DFT results

We ran HSE06 on the orthorhombic InSbSe$_3$ (103) surface (No. 62) (Se-terminated, with Sb, Se, 2 Se, Se, InSe and Sb beneath, from the bulk band edges) and found that its conduction band minimum below the vacuum level is 4.03 eV. We ran HSE06 on the (331) surface of Cs2HfI6 (Fm-3m) (ending in 2 I (out of CsI3) over CsI (out of CsI3) and Hf, from the bulk band edges) and found that its conduction band minimum below the vacuum level is 3.39 eV. When the monoclinic Ba$_2$Cd(HPO$_4$)$_2$(H$_2$PO$_4$)$_2$ (011) surface (No. 14) (BaHO$_2$-terminated, with HO beneath, from the bulk band edges) is calculated with r2SCAN, the conduction band minimum below the vacuum level is 1.50 eV. We ran HSE06 on the monoclinic lead titanate (011) surface (No. 11) (Pb-terminated, with O beneath, from the bulk band edges) and found that its conduction band minimum below the vacuum level is 2.12 eV. We ran r2SCAN on the melilite-type Ba$_2$ZnGe$_2$O$_7$ (110) surface (Ba-terminated, with 2 O beneath, from the bulk band edges) and found that its conduction band minimum below the vacuum level is 1.18 eV. We ran HSE06 on the monoclinic sodium trihydrogen selenite (011) surface (No. 14) (H-terminated, with Se, O, O and H beneath, from the bulk band edges) and found that its conduction band minimum below the vacuum level is 1.74 eV. When the tetragonal CuScOSe (001) surface (No. 129) (terminated by a half layer of Cu, with Se beneath, from the bulk band edges) is calculated with HSE06, the conduction band minimum below the vacuum level is 3.27 eV. When the half-Heusler YNiSb (100) surface (terminated by a half layer of Ni, with YSb beneath, from the bulk band edges) is calculated with HSE06, the conduction band minimum below the vacuum level is 3.26 eV.